Calculated properties

sodium lanthanum telluride NaLa₄Te₅ (Immm) / DFT-r2SCAN (remark: +2.16 eV on another face) / r2SCAN adsorption energy of H relative to that of Cl 2.40 eV
K₃(SH)S (P2₁/c), (021) surface / r²SCAN+rVV10 (remark: perhaps lowered by a distortion) / E_surf 0.3 J/m²
orthorhombic zinc germanium dinitride (Pna2₁), neutral Zn-site vacancy (VZn) / DFT-r2SCAN / total magnetic moment difference (cell with one vacancy minus perfect cell) 2 μB
Tl₄Si₅O₁₂ (C2/c) / DFT-r2SCAN / formation enthalpy -2.4 eV atom⁻¹
rubidium beryllium bromide RbBeBr₃ (C2/m) / r²SCAN+rVV10 / calculated density 3.77 g/cm^3 / ΔE vs. competing phases -4 meV per atom / atomisation energy per atom 3.37 eV atom⁻¹
zinc tungsten nitride Zn₃WN₄ (Pmn2₁) / DFT-r2SCAN / average volume per atom 12 Å3/atom
KV₃Si₂O₉ (P6₃/mmc) / r²SCAN+U / maximum atomic magnetic moment μ_max 1.47 μB / J_s 0.00 T / ferromagnetic stabilization energy relative to the lowest competing magnetic order -5 meV per magnetic atom
ZrIrZn (Cmcm), (130) surface / PET-MAD / non-dissociative H₂ adsorption energy for structures optimised and evaluated with a machine-learning interatomic potential -0.30 eV
trirutile zinc antimonate, (001) surface / DFT-r2SCAN (remark: may be polar) / E_surf 2.2 J/m²
titanium osmium sulfide Ti₇OsS₂₄ (Cm) / r²SCAN+rVV10 / calculated density 3.59 g/cm^3 / ΔE vs. competing phases 57 meV per atom / atomisation energy per atom 4.64 eV atom⁻¹
scandium molybdenum oxide ScMoO₄ (P2/c) / r²SCAN+U / average volume per atom 11 Å3/atom
Zr4PdSi (P4/mcc), (100) surface / DFT-r2SCAN / electron work function 3.7 eV
Nb-Ir-Ga compound Nb₇IrGa₂₄ (P4/mmm), (111) surface / DFT-r2SCAN / E_surf 1.1 J/m²
omega-phase zirconium, (112̄0) surface / DFT-r2SCAN / E_surf 1.9 J/m² [lab value: Zr (α (hcp), P63/mmc): mean surface energy = 1.9 J/m²]
Sc-Ni-Ag compound Sc₄NiAg₃ (P4/mmm), temperature: 1200 / PET-MAD, by classical dynamics at 300 K / linear thermal expansion coefficient at 300 K from molecular dynamics with a universal interatomic potential 15.7 ×10⁻⁶ K⁻¹
ZnC₆O₈N₂·2H₂O (C2/c) / r²SCAN+rVV10 / theoretical bandgap energy 2.2 eV
sodalite-type Ca₄Al₆O₁₂S (I4̄3m) / DFT-r2SCAN / bulk modulus B 95 GPa
SbSe (P-3m1) / r²SCAN+D4 / average volume per atom 28 Å3/atom
dehydroxylated pyrophyllite (Al₂Si₄O₁₁) (P1̄) / r²SCAN+rVV10 / formation enthalpy -3.1 eV atom⁻¹
Mg-Ag-Ga compound Mg₂Ag₆Ga₃ (P1̄), (012) surface / DFT-r2SCAN / electron work function 4.3 eV
bismuth gallium oxide BiGaO₃ (Pcca) / r²SCAN+rVV10 / average volume per atom 14 Å3/atom
Ag2InAlSe4 (I-4) / r²SCAN+rVV10 / calculated density 5.39 g/cm^3 / ΔE vs. competing phases 1 meV per atom / atomisation energy per atom 3.54 eV atom⁻¹
SrAg2Sn2 (I4/mmm), (101) surface / DFT-r2SCAN / electron work function 3.3 eV
barium indium antimonide Ba₂In₂Sb₃ (C2/m) / DFT-r2SCAN / total magnetic moment per atom 0.0 μB/atom